{"compound": "La8PtAu2", "space_group": "C2/m, #12", "method": "HSE12s", "theoretical band gap [eV]": 0.0}
{"compound": "AgBrCl", "system": "two-dimensional crystal", "method": "GFN1-xTB (tight binding)", "remark": "doubtful: it relaxed to a cell whose proportions differ from the given one's by over 8%", "D(E) averaged from about 0.4 eV below to about 0.4 eV above E_F [states/eV per atom]": 0.878}
{"compound": "NiGaAlO4", "space_group": "Imma", "system": "Cd substituting for Ga, 1 in 4", "method": "r2SCAN+rVV10", "remark": "not the ground state", "cell spin magnetic moment [Bohr magnetons]": 7, "largest atomic spin magnetic moment [Bohr magnetons]": 1.587}
{"compound": "Ba4PBiO", "space_group": "I4mm, #107", "system": "(1 0 0) face, film thickness 12.8 Å", "method": "HSE", "remark": "doubtful: it includes the strain energy of another functional's geometry", "specific surface energy [J/m^2]": 0.5}
{"compound": "FrTl2F7", "space_group": "Cmmm, #65", "system": "neutral H interstitial, 30-atom supercell", "method": "r2SCAN+D4", "cell spin magnetic moment [Bohr magnetons]": 1, "largest atomic spin magnetic moment [Bohr magnetons]": 0.796}
{"compound": "NiPS", "space_group": "P2_1/c, #14", "system": "(0 0 1) face, film thickness 10.9 Å", "method": "HSE", "remark": "doubtful: it includes the strain energy of another functional's geometry", "specific surface energy [J/m^2]": 0.2}
{"compound": "Zr2MnCu", "space_group": "P4/mmm, #123", "system": "(1 1 0) face, film thickness 9.0 Å", "method": "GGA-PBEsol", "specific surface energy [J/m^2]": 1.9}
{"compound": "Au2CuSn3", "space_group": "P6322", "system": "(11-20) surface, 3.7 Å film", "method": "r2SCAN+D3(BJ)", "work function Φ [eV]": 4.5}
{"compound": "Ag3Cu2", "space_group": "P4mm, #99", "system": "Pd substitutional on Cu (site 4 of 4), on 1 of 16 sublattice sites", "method": "r²SCAN", "lattice parameter along the a axis [angstrom]": 2.890, "lattice constant c [angstrom]": 18.03, "average distance from the dopant site to its 8 nearest neighbors [angstrom]": 2.567, "per-atom volume change ΔV/V_0 [%]": 0.661}
{"compound": "Mg2STe", "space_group": "I-42d, #122", "system": "(1 1 0) face, film thickness 6.4 Å", "method": "MS1", "theoretical band gap [eV]": 3.1}
{"compound": "Zr2Ti2CrN5", "space_group": "R3m, #160", "method": "r²SCAN", "D(E) averaged from about 0.4 eV below to about 0.4 eV above E_F [states/eV per atom]": 0.332, "spin polarisation in the vicinity of the Fermi level [%]": -7.31, "largest atomic spin magnetic moment [Bohr magnetons]": 2.417}
{"compound": "Cu2CdSiSSe3", "space_group": "Cm", "method": "r²SCAN", "theoretical band gap [eV]": 0.9}
{"compound": "AuAg4Sn", "system": "(010) film, about 9 Å thick (on the ordered crystal's own axes), with In for the outermost Sn", "method": "GGA-PBEsol", "theoretical band gap [eV]": 0.0}
{"compound": "Pb2ZrTiO6", "space_group": "Cm", "system": "H substituting for O (next to 2 Zr), 1 in 18", "method": "r²SCAN", "substitution energy [eV]": 4.8}
{"compound": "GaSb-I", "method": "HSE", "theoretical widest DOS gap near the Fermi level E_F [eV]": 0.745, "theoretical HOMO-LUMO gap [eV]": 0.745, "expt.": "band gap = 0.72 eV (cubic, 300 K)"}
{"compound": "AcOCl", "space_group": "P4/nmm, #129", "system": "neutral missing Ac atom, 24-atom supercell", "method": "PBEsol+SOC", "cell spin magnetic moment [Bohr magnetons]": 2.978, "largest atomic spin magnetic moment [Bohr magnetons]": 0.462, "maximum absolute local orbital moment [Bohr magnetons]": 0.018}
{"compound": "Mg5MnS6", "space_group": "C2/m, #12", "system": "neutral missing Mg atom (site 2 of 3), 36-atom supercell", "method": "GGA-PBEsol", "cell spin magnetic moment [Bohr magnetons]": 13, "largest atomic spin magnetic moment [Bohr magnetons]": 4.287}
{"compound": "Cu5Si", "space_group": "P-62m", "method": "r²SCAN", "lattice parameter along the a axis [angstrom]": 4.404, "lattice constant c [angstrom]": 4.113, "crystallographic density D_x [g/cc]": 8.312, "mean distance to the closest neighbouring atom [angstrom]": 2.510, "shortest interatomic distance [angstrom]": 2.492, "expt.": "Cu5Si (cubic, P4332): density = 7.9 g/cm³"}
{"compound": "ZrNbSb", "space_group": "I4/mmm, #139", "system": "(0 0 1) face, film thickness 7.4 Å", "method": "r²SCAN", "work function Φ [eV]": 3.2}
{"compound": "Ti2Ta2Ge3Si5", "space_group": "C2", "system": "neutral Si vacancy (next to 1 Ge, 4 Si, 3 Ta and 2 Ti), 24-atom cell", "method": "GGA-PBEsol", "D(E) averaged from about 0.4 eV below to about 0.4 eV above E_F [states/eV per atom]": 0.412}
{"compound": "orthorhombic CuGeO3", "system": "vanadium substitutional on Ge, on 1 of 8 sublattice sites", "method": "rVV10", "remark": "not the ground state", "substitution energy [eV]": -2.8}
{"compound": "Pd7Ag2", "space_group": "P-31m", "method": "HSE", "D(E) averaged from about 0.2 eV below to about 0.2 eV above E_F [states/eV per atom]": 0.895}
{"compound": "MgTi2C", "space_group": "P6_3/mmc, #194", "system": "neutral missing Ti atom, supercell size: 32 atoms, reference: pure elements", "method": "r²SCAN", "defect formation energy [eV]": 4.3}
{"compound": "TiNiSi2", "system": "thin film exposing the (100) face, ≈11-Å-thick layer, indices in the ordered crystal's lattice basis", "method": "GGA-PBEsol", "lattice parameter along the a axis [angstrom]": 3.564, "unit cell dimension b [angstrom]": 8.192, "mean distance to the closest neighbouring atom [angstrom]": 2.396, "geometric thickness (center to center of the outermost atoms) [angstrom]": 9.156}